Formula & Case & Method & Remark & Binding energy of occupied level 2 (counted from the highest, with levels of like energy grouped) [eV] & Binding energy of occupied level 3 (counted from the highest, with levels of like energy grouped) [eV] & Binding energy of occupied level 4 (counted from the highest, with levels of like energy grouped) [eV] & Binding energy of occupied level 5 (counted from the highest, with levels of like energy grouped) [eV] & Binding energy of occupied level 6 (counted from the highest, with levels of like energy grouped) [eV] & Binding energy of occupied level 7 (counted from the highest, with levels of like energy grouped) [eV] \\
\hline
gaseous SnOCl2 & name: dichlorooxotin & G0W0@ωB97X-D3(BJ)//ωB97X-D3(BJ) & not checked against measurements & 12.1 & 12.7 & 12.9 & 13.5 & 13.5 & 14.4 \\
gaseous In(NMe2)3 & name: tris(dimethylamido)indium & G0W0@ωB97X-D3(BJ)//ωB97X-D3(BJ) & not checked against measurements & 8.5 & 10.7 & 12.7 & 13.0 & 13.6 & 14.7 \\
gaseous ZnEtBr & name: bromo(ethyl)zinc & G0W0@ωB97X-D3(BJ)//ωB97X-D3(BJ) & not checked against measurements & 10.5 & 12.3 & 12.8 & 13.2 & 14.8 & 15.4 \\
gaseous SnCl2(C2H4) & name: dichloro(ethylene)tin & G0W0@ωB97X-D3(BJ)//ωB97X-D3(BJ) & not checked against measurements & 11.0 & 11.2 & 11.8 & 12.3 & 12.4 & 14.0 \\
gaseous BiCl3 & name: bismuth trichloride & G0W0@ωB97X-D3(BJ)//ωB97X-D3(BJ) & not checked against measurements & 11.6 & 12.1 & 13.0 & 13.7 & 19.5 & 24.8 \\
gaseous InH2(OiPr) & name: dihydrido(isopropoxo)indium & G0W0@ωB97X-D3(BJ)//ωB97X-D3(BJ) & not checked against measurements & 9.9 & 11.1 & 12.4 & 12.5 & 12.8 & 13.6 \\
gaseous InMe(NH2)2 & name: diamido(methyl)indium & G0W0@ωB97X-D3(BJ)//ωB97X-D3(BJ) & not checked against measurements & 9.5 & 10.4 & 11.7 & 14.1 & 14.3 & 15.7 \\
gaseous InMe2(dmp) & name: (3-dimethylaminopropyl)dimethylindium (DADI) & G0W0@ωB97X-D3(BJ)//ωB97X-D3(BJ) & not checked against measurements & 8.6 & 9.7 & 11.8 & 11.8 & 12.3 & 13.0 \\
gaseous SnMe3(OSiMe3) & name: trimethyl(trimethylsiloxo)tin & G0W0@ωB97X-D3(BJ)//ωB97X-D3(BJ) & not checked against measurements & 10.0 & 10.5 & 11.9 & 12.2 & 13.3 & 13.6 \\
gaseous SnCl2(thf) & name: dichloro(tetrahydrofuran)tin & G0W0@ωB97X-D3(BJ)//ωB97X-D3(BJ) & not checked against measurements & 10.5 & 10.8 & 11.0 & 11.3 & 11.5 & 12.0 \\
gaseous AlF3(NHMe2) & name: (dimethylamine)trifluoroaluminium & G0W0@ωB97X-D3(BJ)//ωB97X-D3(BJ) & not checked against measurements & 13.8 & 14.1 & 14.5 & 14.7 & 14.7 & 15.2 \\
gaseous SnF4(PMe3) & name: tetrafluoro(trimethylphosphine)tin & G0W0@ωB97X-D3(BJ)//ωB97X-D3(BJ) & not checked against measurements & 13.6 & 13.6 & 13.9 & 14.1 & 15.0 & 15.1 \\
gaseous GaOCl & name: chlorooxogallium & G0W0@ωB97X-D3(BJ)//ωB97X-D3(BJ) & not checked against measurements & 12.2 & 13.5 & 15.9 & 25.6 & 26.5 & 28.3 \\
gaseous InCl2(OEt) & name: dichloro(ethoxo)indium & G0W0@ωB97X-D3(BJ)//ωB97X-D3(BJ) & not checked against measurements & 10.9 & 11.9 & 12.1 & 12.3 & 12.8 & 13.7 \\
gaseous GaH3(C2H4) & name: (ethylene)trihydridogallium & G0W0@ωB97X-D3(BJ)//ωB97X-D3(BJ) & not checked against measurements & 11.3 & 14.0 & 15.5 & 15.6 & 17.3 & 20.5 \\
gaseous InCl3(py) & name: trichloro(pyridine)indium & G0W0@ωB97X-D3(BJ)//ωB97X-D3(BJ) & not checked against measurements & 11.2 & 11.3 & 11.9 & 12.3 & 12.3 & 12.4 \\